Calculated properties

formula  space group  case  functional  remark  result
amorphous InGaZnO4  -  In atom (bonded to 6 O; to 5 O without the defect; 2.77 Å from the defect) at interstitial H (charge +1; as a hydroxyl; nearest metals Ga at 2.5 Å, In at 2.7 Å, In at 2.8 Å, Ga at 3.1 Å and In at 3.1 Å)  HSE06 on r2SCAN geometries  such values missed their lab check, which had only other elements; a learned potential made the glass; the sign means little, as η is near 1  ¹¹⁵In C_Q 338 MHz
α-quartz SiO2  P3221, trigonal  Tc on the Si site, charge +2, spin 1/2, about C2 symmetry, nucleus: Si with 4 O at 1.58 to 1.73 Å, 3.26 Å from the atom with the most spin, mean of 2 alike  r2SCAN on HSE06 geometries  -  net spin within the atom's Voronoi cell 0.005 electrons
CH3N(C)CH2 adsorbed on Ru(0001)  -  -  optB88-vdW//rev-vdW-DF2  the same calculation in rev-vdW-DF2 missed its lab check  formation energy relative to CH4(g), NH3(g) and H2(g) 2.53 eV
freestanding HfO2 membrane with (201) faces and 8 cation layers, derived from the antipolar orthorhombic Pbca polymorph  -  Miller indices referred to a 10.0 × 5.2 × 5.0 Å cell, clean surface  r2SCAN+rVV10  not checked against measurements  out-of-plane distance between metal-ion layers 1 and 2, numbered from each free surface and averaged over the two 1.679 Å; out-of-plane distance between metal-ion layers 2 and 3, numbered from each free surface and averaged over the two 1.764 Å; out-of-plane distance between metal-ion layers 3 and 4, numbered from each free surface and averaged over the two 1.781 Å; out-of-plane distance between metal-ion layers 4 and 5, numbered from each free surface and averaged over the two 1.750 Å